First-principles data

monoclinic MoWO6 (space group Pm) | rev-vdW-DF2 | energy relative to the P21/m order with 0% unlike pairs: -1.550 meV/atom